Compound, Space group, Case, Functional, Remark, Result
"fluorinated monoclinic HfO2(001), with 7.6 bridging F per nm²", -, "N atom (bonded to 3 F, and to Hf of the surface) of intact adsorbed NF3, coverage 0.95 per nm²", r2SCAN on r2SCAN+rVV10 geometries, "one of several forms of this termination; the surface is metastable, as it has a lower form; at best metastable, as a reacted form is lower", Bader charge of N (ground state) 0.85 e
adsorbate-free Mo(110), -, "one impact of a neutral 50 eV Ar atom, incidence: normal, impact parameters: 0.87 Å (first-layer Mo) and 0.84 Å (Mo, 2.1 Å deep), slab temperature: 0 K, depth origin: topmost host atom, positive downward", r2SCAN molecular dynamics, "one trajectory, not a mean", gain in potential energy (at 143.1 fs) 25.55 eV; gain in potential energy (at 437.1 fs) 13.29 eV
LaAlO3 in non-crystalline form, -, "reaction La-O + H2 → La-H + H-O of one molecule with one La-O bond, a single bond of length 2.79 Å selected for low TS energy, target La bound to 6 O, departing O bound to 4 La at 87°, 127° and 130° from the bond", transition-state theory on r2SCAN+rVV10, not checked against measurements; a learned potential made the glass; the search is unsure in glasses with a metal; the attacked bond doesn't fully break; no tunnelling or back reaction, "log10 of the rate constant in s⁻¹ (once the molecule is beside the bond, 400 °C) 9.4; log10 of the rate per bond in s⁻¹ (in equilibrium with the gas at 1 bar, 400 °C) 3.7; log10 of the rate constant in s⁻¹ (once the molecule is beside the bond, 900 °C) 10.3; log10 of the rate per bond in s⁻¹ (in equilibrium with the gas at 1 bar, 900 °C) 4.9"
Zn(hfac)* to Zn* + hfac* on copper(111), -, hfac: hexafluoroacetylacetonate, harmonic transition-state theory on RPBE//rev-vdW-DF2, "only an estimate, as no saddle converged", "log10 of the forward rate constant in s⁻¹ (200 °C) -13.9; log10 of the forward rate constant in s⁻¹ (300 °C) -9.2; log10 of the forward rate constant in s⁻¹ (400 °C) -6.0; log10 of the backward rate constant in s⁻¹ (300 °C, per site at unit coverages) 4.4"
carbon (C), Fd-3m, "Mg at a substitutional site (Mg_C), spin-polarized, total moment 1 μB at charge state -1 and 0 μB at charge state -2", DD-r2SCAN, -, transition level above valence band (-1/-2) 3.07 eV; transition level below conduction band (-1/-2) 2.51 eV
amorphous Ga2O3, -, "O atom (neighbours Ga at 1.83 Å (which has 4 O), Ga at 1.93 Å (5 O), Ga at 1.97 Å (4 O); 3.03 Å from the defect) at an O vacancy (charge 0; the missing O was bonded to 3 Ga; nearest metals Ga at 1.4 Å, Ga at 1.7 Å, Ga at 2.3 Å, Ga at 3.3 Å and Ga at 3.4 Å)", HSE06 on r2SCAN geometries, such values missed their lab check; a learned potential made the glass; includes a lasting rearrangement of the glass, quadrupole coupling C_Q of ¹⁷O 5.83 MHz; field-gradient asymmetry η 0.32
"hydroxylated α-Al2O3(0001), with 15.3 bridging OH per nm²", -, "reaction O-H* + VCl4 → O-VCl3* + HCl (first ligand exchange), 1.37 nm² cell", rev-vdW-DF2//r2SCAN+rVV10, r2SCAN+rVV10 missed its lab check on barriers; other bonds change too, activation barrier (from the adsorbed state) 1.26 eV; transition-state energy (relative to the separated reactants) -0.36 eV; reverse barrier (from the adsorbed products) 0.78 eV
interstitial N at the coincidence interface of Si-terminated CoSi2(111) with N-terminated wurtzite AlN(000-1), -, "most stable interstitial site, one solute atom per 1.10 nm², matched at 9:13 surface cells, rotated by 13.9°, AlN strained by 0.7% and 0.7%", r2SCAN, "not checked against measurements; an idealized interface, with no sites tried inside the AlN", "segregation energy from its most stable form, which pushes one Co off its site into an interstice, in bulk CoSi2 (negative if bound) -2.47 eV"
MgZn3Se4 (magnesium zinc selenide), P-43m, "Y replacing Zn (Y_Zn), atomically ordered alloy", DD-RSH-CAM, this method missed its lab check, highest stable charge 1 e; lowest stable charge 0.00 e
gaseous MoF5(NiPr2)⁺, -, "doublet, cation of: (diisopropylamido)pentafluoromolybdenum", ωB97X-D3(BJ), the ion is at best metastable, Hirshfeld charge on the Mo atom 1.18 e; least positive Hirshfeld charge on one F atom -0.13 e; most positive Hirshfeld charge on one F atom -0.12 e; Hirshfeld charge on the diisopropylamido ligand 0.48 e; Hirshfeld spin population on the Mo atom 0.03; lowest Hirshfeld spin population on one F atom -0.01
"ZrCl4/W2N(001) (clean surface, tetragonal β-Mo2N-type phase)", -, associative (non-dissociative) adsorption at 0.68 nm⁻², rev-vdW-DF2, "the surface is metastable, as it has a lower form", shortest bond from adsorbate Zr to surface W 2.95 Å
splitting of surface-bound SiF4 into adsorbed SiF3 and one fluorine adatom on the silicon-terminated (10-12) face of NbSi2 precovered with 5.2 chlorine atoms per square nanometer, -, slab area 1.53 × 10⁻¹⁴ cm² per cell, optB88-vdW//rev-vdW-DF2, the same calculation in rev-vdW-DF2 missed its lab check on clean surfaces' barriers, "activation barrier from the adsorbed reactant 1.13 eV; reverse activation barrier from the separately adsorbed products 1.44 eV; energy of the transition state relative to the gas-phase reactant 0.79 eV; energy of the transition state less that on the clean surface, both relative to the gas 0.44 eV"
α-cristobalite SiO2(101) with 4.9 OCH3 per nm², -, "etch step (*O)3Si(OCH3) + HF(g) + HF(g) → (*O)3SiF + CH3OH(g) + HF(g) (HF replacing OCH3, with a second HF as the proton's relay), 1.63 nm² cell", transition-state theory on HSE06-D3(BJ)//r2SCAN+rVV10 with a CCSD(T) cluster correction, r2SCAN+rVV10 missed its lab check on barriers, "log10 of the rate constant of crossing the barrier in s⁻¹ (from the adsorbed state, 25 °C) -7.9; log10 of the rate constant of crossing the barrier in s⁻¹ (from the adsorbed state, 250 °C) 0.0; log10 of the rate constant of crossing the barrier in s⁻¹ (from the adsorbed state, 600 °C) 4.1"
α-gallium mononitride, -, "Li–Zn complex (Li_Ga–Zn_Ga), energetically preferred configuration in each charge state", r2SCAN, the pair may not be bound; not checked against measurements, "lowest principal value of the elastic dipole (positive if it expands the crystal) (charge -3, Fermi level at the valence band top) 2.6 eV; middle principal value of the elastic dipole (positive if it expands the crystal) (charge -3, Fermi level at the valence band top) 2.8 eV; highest principal value of the elastic dipole (positive if it expands the crystal) (charge -3, Fermi level at the valence band top) 9.8 eV"
copper substituting for silicon at the Σ5 (310)[001] symmetric tilt grain boundary in fluorite NiSi2, -, one solute per 0.92 nm² of boundary area, RPBE, not checked against measurements; may depend strongly on the coverage; the fracture surfaces are metastable; the cut leaves faces that lie above the crystal's plain ones, Rice-Wang change in the work of separation per solute atom (negative if embrittling) (solute left where the cleavage finds it) 0.61 eV
amorphous In-Ga-Zn-O (In:Ga:Zn = 3:2:1), -, "O atom (neighbours Ga at 1.89 Å (which has 4 O), In at 2.25 Å (5 O), In at 2.35 Å (6 O), In at 2.36 Å (5 O); 2.48 Å from the defect) at an O vacancy holding one H (charge +1; as H on metal; the missing O was bonded to 4 In; nearest metals In at 2.0 Å, In at 2.2 Å, In at 2.2 Å, In at 2.3 Å and Ga at 3.3 Å)", LAK on r2SCAN geometries, such values missed their lab check; a learned potential made the glass, quadrupole coupling C_Q of ¹⁷O -2.34 MHz; field-gradient asymmetry η 0.59